* CoGaSn in Pnma, (101) surface: r2SCAN surface energy 0.8 J/m2
* OsGe(110) in #198: r2SCAN surface energy 1.8 J/m2